First-principles data

Q: What does RPBE//r²SCAN+rVV10 give for the etch step (*O)SiF3 + CF3(g) → *OCF3 + SiF3(g) (CF3• breaking the last Si-O back bond, from the O side; once the site has reacted with 1 HF) on amorphous SiO2 with 4.1 F per nm² (at a site where one Si atom starts bonded to F at 1.56, F at 1.56, F at 1.57, O at 1.60 Å, 1.45 nm² cell) (remark: not checked against measurements; one patch of a glass that a learned potential made; one site of one small amorphous model; the surface is metastable, as it has a lower form)?
A: The adsorption energy before reaction (negative if bound) is 0.29 eV, the ΔE<sub>r</sub> from isolated reactants to desorbed products is 1.27 eV and the energy of reaction from the isolated reactants to the adsorbed products, without desorption is 1.99 eV.